First-principles data

When Ca1 Se2 Sn1 [P4/mmm, #123] is calculated with DFT-PBEsol, the B_0 is 54 GPa. When CdSnO3 [R3c] is calculated with DFT-PBEsol, the B_0 is 164 GPa. Experimentally, CdSnO3 (phase not stated) has a bulk modulus of 185 GPa. We ran SevenNet-0 (machine-learned potential) on Ca2 O8 Si3 [C2/m, #12] and found that its B_0 is 136 GPa. When A15 Nb3Rh is calculated with DFT-PBEsol, the B_0 is 220 GPa. When Cu4 Ge1 S3 Se5 Si1 Zn2 [P1, #1] is calculated with DFT-PBEsol, the B_0 is 77 GPa. When Ag1 Li2 Y3 [P4/mmm, #123] is calculated with PET-MAD-S 1.6 (machine-learned potential), the B_0 is 37 GPa. When Mg2NiZn3 [R-3m] is calculated with PET-OMat-S (machine-learned potential), the B_0 is 79 GPa. When Ba1 Ge1 O1 [R-3m, #166] is calculated with DFT-PBEsol, the B_0 is 27 GPa. When C1 Hf1 N2 Ti2 [I4/mmm, #139] is calculated with PET-OMAD-S (machine-learned potential), the B_0 is 256 GPa. We ran SevenNet-0 (machine-learned potential) on Br6 Ca1 In2 Pb1 [R3, #146] and found that its B_0 is 22 GPa. When Ag2 In2 S1 Se1 Te2 [C2, #5] is calculated with SevenNet-0 (machine-learned potential), the B_0 is 38 GPa. When In2BiSbS4 [P2/m] is calculated with DFT (LDA), the B_0 is 51 GPa. We ran PET-OMAD-S (machine-learned potential) on Al3 Ge1 Ru4 [Im-3m, #229] and found that its B_0 is 211 GPa. We ran PBEsol+SOC on K2H2Se [C2/c] and found that its B_0 is 18 GPa. When S1 Se1 Te2 Zn4 [Amm2, #38] is calculated with PET-OMat-S (machine-learned potential), the B_0 is 51 GPa. We ran rVV10 on Br1 F1 I1 Sc1 [R3m, #160] and found that its B_0 is 35 GPa.